According to PBE0, orthorhombic RaLu₂O₄ [Cmcm] has an ε∞ of 3.89, a frequency of the lowest-lying optic mode at the zone centre of 46 1/cm and a highest optical phonon frequency for q → 0 including the nonanalytic term of 596 1/cm.
At the Boltzmann equation in r2SCAN+rVV10 level, AgGa3As2Se2 [P-4m2] shows a Wigner coherence term as a fraction of the total lattice thermal conductivity at 300 K (r2SCAN, Boltzmann transport) of 5.74 %, a max-to-min anisotropy ratio of the phonon thermal conductivity at 300 K from r²SCAN BTE calculations of 3.51, a lattice thermal conductivity along the least conductive direction at 300 K (BTE, r2SCAN) of 0.80 W/(m K), a ⟨Γ/ω⟩ (phonon BTE, r2SCAN, 300 K) of 3.10 %, a κl,avg (300 K, phonon BTE, r2SCAN) of 2.14 W/(m K) and an average lattice thermal conductivity at 300 K for a grain size of 20 nm (r2SCAN+rVV10) of 1.348 W/(m K).
At the r2SCAN's bands fitted to HSE06's (with spin-orbit coupling) level, In2Te2Se [Cc] (temperature: 600, bands: hse06, carriers: electrons, doping: 19) shows an electronic band gap used (HSE06 hybrid functional, spin-orbit effects included) of 1.49 eV.
According to r2SCAN, the (101̄4) facet of hexagonal ScCrC₂ [P6₃/mmc] has an E_surf of 2.2 J/m².
At the r2SCAN+rVV10 level, the (112̄3) facet of rhombohedral Ca₄Te₃S [R3m] shows an E_surf of 0.5 J/m².
At the r2SCAN, Reuss's bound at 300 K level, tetragonal Fe₃Co₄Al [P4/mmm] shows a bulk modulus (Reuss bound) at 300 K calculated with r²SCAN of 194.6 GPa.
At the r2SCAN level, the (1 0 1) facet of orthorhombic CsAuF₄ [Immm] shows an E_surf of 0.2 J/m².
At the Boltzmann equation in the hybrid HSE06 level, orthorhombic GaAl₄Sb₅ [Imm2] shows a HSE06 BTE fraction of phonon thermal conductivity arising from intermode tunneling at 300 K of 0.44 %, an anisotropy factor κ_lat(max)/κ_lat(min) at T = 300 K from the BTE with the HSE06 hybrid functional of 1.32, a κL along the lowest-κ direction at 300 K (HSE06, BTE) of 34.11 W/(m K), a mean relative phonon linewidth at 300 K (HSE06) of 0.3 % and a mean phonon thermal conductivity at 300 K from Boltzmann transport with the HSE06 hybrid functional of 39.55 W/(m K).